First-principles data

Formula & Space group & System & Method & Remark & Result \\
\hline
one gallium atom on free-standing monolayer 1H-MoS$_2$ with one molybdenum vacancy & - & - & r²SCAN+rVV10 & this method missed its lab check & binding energy at the global-minimum site with respect to the free atom, positive if bound 5.81 eV; energy of the Ga atom at its global minimum site, bulk Ga as reference -2.78 eV; energy of the lowest-energy site referenced to the adatom on the pristine sheet -4.39 eV \\
interstitial O in amorphous In-Ga-Zn oxide (In:Ga:Zn = 2:1:1) & - & at a site where it rests at charge 0 as a peroxide ion, with O bonded to Zn at 2.09 Å, Zn at 2.13 Å, In at 2.36 Å, and O bonded to Ga at 1.95 Å, Zn at 2.08 Å, In at 2.36 Å & DD-PBE0 & a learned potential made the glass; not checked against measurements, and a related check on crystals missed; a single hole may be bound too weakly; one site in one model; includes a lasting rearrangement of the glass & trap depth E$_c$ − E$_t$ (0/-1) 0.79 eV; trap depth E$_c$ − E$_t$ (-1/-2) 1.89 eV; trap level E$_t$ − E$_v$ (0/-1) 2.46 eV; trap level E$_t$ − E$_v$ (-1/-2) 1.35 eV \\
baddeleyite-type hafnium oxide & - & Ca–N defect pair (CaHf–NO), charge +2, at a 3-fold site of O, C1 symmetry, local vibrational mode: the 2nd highest of 2, an asymmetric O-N-O stretch & HSE06 at r²SCAN's lattice & its lab check passed, but had no case like this & harm. freq. 1008 cm^-1 \\
GaN & P63mc & ordered alloy with Be on 1 of 8 Ga sites, wurtzite structure, neutral Ga7BeN8 cell of symmetry P3m1, in tension along [0001], other stresses relaxed & RPBE & not checked against measurements; earlier instabilities weren't tested & change in ideal tensile strength relative to the pure host -21.7 % \\
α-cristobalite SiO$_2$ (101) with silanol number α$_{OH}$ = 4.9 nm⁻² (single silanols) & - & C atom (in C9H17HfN2O3; bonded to 2 H, N and O) of the adsorbed product of the step O-Hf(C5H5)(NMe2)2* + O3 → O-Hf(C5H5)(NMe2)(NMeCH2-OOOH)* (earlier: HfCp(NMe2)3 binds at O-H and loses NMe2 as HNMe2), adsorption density 0.61 nm⁻² & r²SCAN ΔSCF on r²SCAN+rVV10 geometries & its lab check passed, but had no case like this; the product may have lower forms & C 1s binding energy (referenced to the vacuum level of the adsorbate-free surface, calibrated to one measured line) 292.73 eV \\
AlCl₃ adsorbed on 4H-SiC(0001) with monolayer H termination of the top Si atoms & - & coverage 1.02 per nm², intact & RPBE-D3//r²SCAN+rVV10 & not checked against measurements & adsorption energy with respect to 1/2 Al$_2$Cl$_6$(g) 0.08 eV \\
tetragonal (P42/nmc) ZrO2 with Ba on 6.25% of the cation sites and W on 6.25% of the cation sites & - & stress-free, one quasi-random Zr28Ba2W2O64 cell & DFT (LDA) & not checked against measurements; the tetragonal cell is distorted, and is tetragonal only on average & one third of the trace of the optical dielectric tensor 5.60 \\
surface reaction SiH$_2$Cl$_2$* → SiHCl$_2$* + H* on the Ni-terminated δ-Ni$_2$Si(100) surface (axes b < a < c) & - & - & harmonic transition-state theory on r²SCAN+rVV10//rev-vdW-DF2 & the same calculation in rev-vdW-DF2 missed its lab check on barriers; it probably has a faster way to split & log10 k$_f$(200 °C) in s⁻¹ 12.3; log10 k$_f$(300 °C) in s⁻¹ 12.4; log10 k$_f$(400 °C) in s⁻¹ 12.5; log10 of the reverse rate coefficient in s⁻¹ per surface site at 300 °C, for unit coverages of the reacting species 9.9; log10 of the probability of reaction per surface impingement from the gas at 300 °C 0.0 \\
scandium trialuminide & #221 & isolated 0.72 nm thick (110) slab, conduction along [001] at 300 K, ordered array of 4.2 nitrogen adatoms per nm² on the upper face of 5 atomic layers ending in aluminum on both sides & DFT-r2SCAN & not checked against measurements & ballistic conductance per unit width at E − E$_F$ = -0.2 eV 5.50 G₀/nm; ballistic conductance per unit width at E − E$_F$ = -0.1 eV 5.20 G₀/nm; ballistic conductance per unit width at E − E$_F$ = +0.1 eV 3.55 G₀/nm; ballistic conductance per unit width at E − E$_F$ = +0.2 eV 3.36 G₀/nm \\
gas-phase reaction IrCp(CO)(py) → IrCp(py) + CO & - & py: pyridine & r²SCAN-D4//PBE0-D3(BJ) & not checked against measurements & DH_298 (bond dissociation enthalpy) 165.6 kJ mol⁻¹ \\
amorphous InGaZnO4 & - & O atom (bonded to 2 Ga and 2 Zn; 2.80 Å from the defect) at an O vacancy holding one H (charge +1; as H on metal; the missing O was bonded to 1 In, 1 Ga and 2 Zn; nearest metals Zn at 2.1 Å, Ga at 2.1 Å, In at 2.1 Å, Zn at 2.3 Å and Zn at 3.3 Å) & DFT-r2SCAN & not checked against measurements; a learned potential made the glass; without the cell's charged background, about 0.2 eV higher per unit of positive charge; with the core hole its sign may differ & initial-state ΔBE(O 1s) vs. the O mean in the defect-free film 0.15 eV; O 1s binding energy shift in the initial-state approximation, relative to the same atom without the defect -0.02 eV \\
Al(C$_2$H$_5$)Cl$_2$ adsorbed on an aluminum-terminated γ-TiAl(110) slab & - & - & detailed balance with unit sticking on optB88-vdW//rev-vdW-DF2 & the same calculation in rev-vdW-DF2 missed its lab check on binding energies & log10 k$_{des}$ (s⁻¹) at 200 °C -1.2; log10 k$_{des}$ (s⁻¹) at 300 °C 2.0; log10 k$_{des}$ (s⁻¹) at 400 °C 4.2 \\
metathesis reaction ZrCl$_4$ + BH$_3$ → ZrHCl$_3$ + BH$_2$Cl in the gas phase & - & - & CCSD(T)//ωB97X-D3(BJ) & not checked against measurements & enthalpy change from reactants to products at 298 K 104.1 kJ mol⁻¹ \\
nitrogen-on-oxygen substitutional defect in amorphous indium-gallium-zinc oxide (In:Ga:Zn molar ratio of 1:1:4) & - & O site with d(O–Ga) = 1.84 Å, d(O–Zn) = 1.99, 2.25 Å and d(O–In) = 2.18 Å in the defect-free cell, ε$_F$ at CBM, μ = ½E(N$_2$) and ½E(O$_2$) & DFT-HSE06 & a learned potential made the glass; not checked against measurements, and a related check on crystals missed; one site in one model & charged-state formation energy (q = +1) 5.97 eV; charged-state formation energy (q = -1) 3.69 eV \\
(Li, Ti)-codoped w-AlN with Li on 4.17% and Ti on 8.33% of cation sites & - & zero pressure, one Al$_{42}$Ti$_4$Li$_2$N$_{48}$ SQS & r²SCAN+rVV10 & - & piezoelectrically stiffened longitudinal sound velocity along the c axis 10.36 km/s \\
trigonal lithium niobate & - & Ru interstitial ($\mathrm{Ru_{i}}$) & DFT-r2SCAN & the guest may have taken a host atom's site & closest ruthenium–oxygen distance, charge state +5 1.92 angstrom; closest ruthenium–oxygen distance, charge state +4 1.92 angstrom; closest ruthenium–oxygen distance, charge state +3 2.01 angstrom; closest ruthenium–oxygen distance, charge state +2 2.08 angstrom \\
gaseous BHBr2 & - & name: dibromoborane & ωB97M-V//ωB97X-D3(BJ) & - & contribution of boron 2p atomic orbitals to the molecular orbital holding the excess electron in the relaxed anion 55 %; contribution of bromine 4p atomic orbitals to the molecular orbital holding the excess electron in the relaxed anion 21 %; contribution of boron 2s atomic orbitals to the molecular orbital holding the excess electron in the relaxed anion 12 %; share of the attached electron's orbital in the relaxed anion not accounted for by the isolated atoms' occupied shells 11 %; rms radius of the anion orbital holding the extra electron after geometry relaxation 1.9 angstrom \\
(2×2)-O/Ru(0001) (0.25 ML, hcp hollow) & - & C atom (bonded to O and Ru of the surface) of reacted CF (split into CO (with O from the slab, on Ru) and F (on Ru)), adsorption density 0.99 nm⁻² & r²SCAN+rVV10 & other products may be lower & C–O bond length to the surface 1.15 angstrom; C–Ru bond length to the surface 1.89 angstrom; Δz above the uppermost heavy atom of the adsorbate-free surface 0.8 angstrom \\
amorphous In-Ga oxide (In:Ga = 1:1) & - & O atom (neighbours Ga at 1.87 Å (which has 4 O), In at 2.19 Å (5 O), In at 2.26 Å (4 O), In at 2.65 Å (6 O); 3.09 Å from the defect) at an O vacancy (charge +1; the missing O was bonded to 2 In and 1 Ga; nearest metals Ga at 1.7 Å, In at 1.9 Å, In at 2.7 Å, Ga at 3.1 Å and Ga at 3.3 Å) & HSE06 on r²SCAN geometries & a learned potential made the glass; this form is never the stable one in HSE06 & s-projected atomic spin population (PAW sphere) 0.008 electrons; spin-up minus spin-down p occupancy of the atom's PAW sphere 0.090 electrons \\
the reaction CuH* + H* → Cu* + H2* on Cu(111) & - & - & harmonic transition-state theory on r²SCAN+rVV10//rev-vdW-DF2 & the same calculation in rev-vdW-DF2 missed its lab check on barriers & log10 of the site-normalized forward rate constant in s⁻¹ at unit coverages, 200 °C 4.7; log10 of the site-normalized forward rate constant in s⁻¹ at unit coverages, 300 °C 6.3; log10 of the site-normalized forward rate constant in s⁻¹ at unit coverages, 400 °C 7.4; log10 of the reverse rate coefficient in s⁻¹ per surface site at 300 °C, for unit coverages of the reacting species 7.0 \\
bare Si(100) in the p(2×2) buckled-dimer reconstruction & - & Mo atom (in Cl2MoO; bonded to O and 2 Cl, and to Si of the surface) of reacted MoOCl4 (split into Cl2MoO (on Si) and 2 × Cl (on Si)), adsorption density 0.85 nm⁻² & HSE06 ΔSCF on r²SCAN+rVV10 geometries & not checked against measurements; other products may be lower; less sure, as electrons probably drifted into a level that the hole pulls down; less sure for a transition metal in a compound & Mo 3d5/2 core-level shift relative to Mo bonded to O and 4 Cl in gas-phase MoOCl$_4$ -6.11 eV \\
gas-phase reaction Sn(NH2)2(NMe2)2 → Sn(NH2)2(NMe2) + NMe2 & - & - & ωB97M(2)//PBE0-D3(BJ) & not checked against measurements & DH_298 (bond dissociation enthalpy) 251.2 kJ mol⁻¹ \\
fluorine-on-oxygen substitutional defect in amorphous indium-gallium-zinc oxide (In:Ga:Zn molar ratio of 4:2:3) & - & at an O site with original In–O bond lengths of 2.05, 2.10 and 2.11 Å & DFT-r2SCAN & a learned potential made the glass; not checked against measurements; one site in one model; in a larger cell the conduction band may take its electrons & trap depth E$_c$ − E$_t$ (+1/-1) -0.88 eV \\
gas-phase dissociative ionization e⁻ + Ga(vinyl)3 → Ga(vinyl)2⁺ + C2H3 + 2 e⁻ & - & - & PBE0-D3(BJ)//ωB97X-D3(BJ) & not checked against measurements & 0 K thermochemical limit for the reaction 9.53 eV \\